First-principles data

Sn4CuAuNi2 (P2/m, monoclinic) by DFT (PBE) => DOS within ~0.2 eV of E_F 0.432 states/eV per atom
ordered W0.5Mo0.5O3 (P4/mmm, tetragonal) by DFT (PBE) (remark: doubtful) => DOS within ~0.2 eV of E_F 0.121 states/eV per atom
Bi2PbCd (P-4m2, tetragonal), lattice parameters set to CdGeBi2 values by DFT (PBEsol) => DOS within ~0.2 eV of E_F 0.553 states/eV per atom
InLaSb (I4_1md, tetragonal) by DFT (PBE) => DOS within ~0.2 eV of E_F 0.443 states/eV per atom
AgAuNiPd (Cm, monoclinic) by DFT-LDA => DOS within ~0.2 eV of E_F 1.005 states/eV per atom, mean Fermi speed 2.697 10⁵ m/s, spin polarization P close to the Fermi level -51.78 %, largest local magnetic moment (spin contribution) 0.363 μB
Heusler Ga2IrLi by DFT (r2SCAN) => DOS within ~0.2 eV of E_F 0.357 states/eV per atom, mean Fermi speed 8.745 10⁵ m/s
WTiN (Cm, monoclinic) by AM05 => DOS within ~0.2 eV of E_F 0.367 states/eV per atom
CoRu3 (Pmm2, orthorhombic), lattice parameters set to Ru3Ir values by vdW-DF2 => DOS within ~0.2 eV of E_F 1.357 states/eV per atom, spin polarization P close to the Fermi level -0.15 %, largest local magnetic moment (spin contribution) 1.272 μB